Relaxed structures from a DFT study of Ca on Al's site next to a vacancy of N in AlN (P63mc)

They can include metastable forms, forms that only their symmetry keeps from distorting, and reference structures, such as a clean host or a free molecule. Many lattices were held, and may come from another functional. Learned potentials proposed many of the starting structures, and made any amorphous part.

A supercell with the defect (79 Al, 1 Ca and 79 N atoms, charge -1, net moment 1 μB), relaxed in HSE06:
159
Lattice="-12.4285 0 0 6.2142 -5.3817 9.9579 -1.5536 13.4542 0" pbc="T T T"
Al -12.415 1.804 0
Al -7.781 4.469 -0.001
Al -1.543 4.476 0.004
Al -12.417 7.168 0.004
Al -1.575 9.733 0.014
Al -10.893 9.867 0.006
Al -2.999 7.221 0.068
N -10.879 -0.902 1.897
N -7.772 -0.901 1.898
N -4.664 -0.891 1.906
N -1.554 -0.893 1.907
N -9.324 1.789 1.896
N -6.219 1.794 1.894
N -3.108 1.796 1.897
N 0.005 1.793 1.901
N -10.872 4.484 1.897
N -7.773 4.477 1.902
N -4.661 4.486 1.896
N -1.544 4.474 1.903
N -9.322 7.177 1.897
N -6.214 7.17 1.903
N 0.004 7.172 1.907
N -10.877 9.865 1.905
N -7.771 9.864 1.905
N -1.534 9.869 1.938
N -3.098 7.126 1.974
N -4.654 9.859 2.141
Al -10.876 0.888 2.48
Al -7.766 0.892 2.478
Al -4.662 0.897 2.485
Al -1.555 0.897 2.486
Al -9.326 3.583 2.486
Al -6.211 3.585 2.474
Al -3.108 3.589 2.484
Al 0.006 3.582 2.49
Al -10.87 6.278 2.489
Al -7.767 6.281 2.477
Al -4.668 6.273 2.509
Al -1.54 6.26 2.515
Al -9.321 8.973 2.488
Al -6.215 8.967 2.524
Al -3.093 8.95 2.523
Al 0.006 8.969 2.507
Al -10.88 11.658 2.49
Al -7.764 11.657 2.485
Al -4.663 11.658 2.522
Al -1.559 11.659 2.495
N -9.323 -1.791 4.394
N -6.214 -1.793 4.391
N -3.108 -1.765 4.428
N 0.001 -1.786 4.403
N -7.763 0.895 4.377
N -4.661 0.902 4.388
N -1.554 0.902 4.386
N 1.557 0.893 4.376
N -9.328 3.589 4.387
N -6.206 3.581 4.367
N -3.11 3.587 4.381
N 0.001 3.584 4.387
N -7.771 6.279 4.369
N -4.672 6.275 4.41
N -1.545 6.27 4.401
N 1.555 6.281 4.388
N -6.243 8.949 4.431
N -9.327 8.975 4.388
N -3.078 8.951 4.435
N 0.008 8.972 4.401
Al -7.755 4.488 4.934
Al -4.66 9.862 4.931
Al -7.766 -0.897 4.976
Al -4.663 -0.89 4.987
Al -1.553 -0.889 4.991
Al 1.554 -0.892 4.988
Al -9.318 1.787 4.955
Al -6.213 1.794 4.97
Al -3.106 1.796 4.978
Al 0.004 1.786 4.968
Al -4.662 4.481 4.979
Al -1.558 4.481 4.974
Al 1.544 4.49 4.987
Al -9.315 7.18 4.968
Al -6.228 7.165 5
Al -3.104 7.165 4.99
Al -0.002 7.179 4.981
Al -7.775 9.867 4.989
Al -1.547 9.87 4.992
Al 1.555 9.868 4.987
N 3.124 1.79 6.846
N -7.725 4.493 6.811
N -6.217 -3.58 6.886
N -3.113 -3.592 6.864
N 0.002 -3.572 6.891
N 3.108 -3.583 6.888
N -7.765 -0.895 6.877
N -4.664 -0.893 6.887
N -1.552 -0.896 6.888
N 1.562 -0.88 6.892
N -6.209 1.791 6.87
N -3.103 1.795 6.88
N 0.005 1.773 6.854
N -4.66 4.48 6.874
N -1.578 4.493 6.855
N 1.529 4.497 6.894
N -9.305 7.186 6.854
N -6.228 7.162 6.901
N -3.115 7.17 6.891
N -0.022 7.194 6.862
Al 3.154 3.604 7.389
Al -6.213 -1.791 7.472
Al -3.108 -1.803 7.455
Al 0.004 -1.78 7.475
Al 3.11 -1.787 7.473
Al -7.761 0.899 7.467
Al -4.657 0.899 7.47
Al -1.55 0.896 7.475
Al 1.571 0.927 7.477
Al -6.209 3.585 7.456
Al -3.111 3.59 7.477
Al -0.051 3.566 7.452
Al -7.786 6.255 7.478
Al -4.667 6.272 7.472
Al -1.555 6.278 7.47
Al 1.548 6.333 7.46
Al -6.216 8.964 7.458
Al -3.112 8.973 7.454
Al -0.005 8.977 7.479
Al 3.11 8.971 7.476
N -0.212 3.47 9.284
N 1.545 6.524 9.291
N -4.67 -4.507 9.367
N -1.558 -4.48 9.364
N 1.528 -4.437 9.373
N 4.684 -4.441 9.372
N -6.203 -1.79 9.371
N -3.114 -1.813 9.363
N 0.007 -1.763 9.375
N 3.11 -1.778 9.372
N -4.654 0.892 9.369
N -1.575 0.857 9.372
N 4.691 0.875 9.364
N 1.6 0.97 9.385
N -6.202 3.568 9.354
N -3.155 3.59 9.372
N -7.81 6.21 9.387
N -4.675 6.275 9.373
N -1.561 6.282 9.372
Ca 1.712 4.391 9.832
Al -3.117 -3.604 9.95
Al -0.011 -3.564 9.952
Al 3.103 -3.58 9.952
Al -4.653 -0.898 9.953
Al 1.569 -0.858 9.957
Al -3.106 1.798 9.952
Al -0.035 1.781 9.955
Al -1.583 4.471 9.952
Al -6.242 7.144 9.955
Al -3.114 7.175 9.951
Al -0.007 7.214 9.953
Al 3.097 7.216 9.956
